Computed values

When PbGa (space group R-3m, rhombohedral) is calculated with optB86b-vdW, the E_form is 0.10 eV per atom.

When Ca2CdH6 (space group I4/mmm, tetragonal) is calculated with DFT (r2SCAN), the E_form is -0.31 eV per atom.

When Ag3SbTe4 (space group Pm-3m, cubic) is calculated with DFT-PBEsol, the E_form is 0.08 eV per atom.

When BeHfSi (space group P63/mmc, hexagonal) is calculated with DFT-PBE, the E_form is -0.65 eV per atom.

We ran DFT-PBEsol on TiN (space group P63/mmc, hexagonal) and found that its E_form is -1.66 eV per atom. Measurements on TiN (rock-salt (B1), Fm-3m) find a formation enthalpy of -338 kJ/mol (293 K).

When ordered Si0.5Ge0.5 (space group P3m1, trigonal) is calculated with DFT (r2SCAN) (remark: doubtful: it includes the strain energy of another functional's geometry), the E_form is 0.02 eV per atom.

We ran DFT-PBE on Sc2InN3 (space group C2/m, monoclinic) (C2/m ordering, 44% unlike pairs) and found that its E_form is -1.14 eV per atom.

We ran PET-OMat-S (machine-learned potential) on Cs2SeBr6 (space group Fm-3m) and found that its E_form is -1.12 eV per atom.

When Cd5MgS3Se3 (space group P3m1) is calculated with DFT-PBEsol, the E_form is -0.71 eV per atom.

When SnZrS4 (space group P-3m1, trigonal) is calculated with PET-OMAD-S+D3(BJ) (machine-learned potential), the E_form is -1.15 eV per atom.

When TiWCSi (space group R3m) is calculated with DFT-PBEsol, the E_form is -0.42 eV per atom.

When YAl4BN6 (space group P3m1, trigonal) is calculated with PET-MAD-S 1.6 (machine-learned potential), the E_form is -1.27 eV per atom.

We ran PET-OMAD-S (machine-learned potential) on PbSi5Ge6 (space group Pmm2, orthorhombic) and found that its E_form is 0.09 eV per atom.

We ran DFT-PBEsol on HfZrSi2O8 (space group Cm) and found that its E_form is -3.04 eV per atom.

When AgAuSn8 (space group C222, orthorhombic) is calculated with DFT (LDA), the E_form is -0.06 eV per atom.

We ran PET-OMat-S+D3(BJ) (machine-learned potential) on In2B3N4P (space group Imm2, orthorhombic) and found that its E_form is -0.10 eV per atom.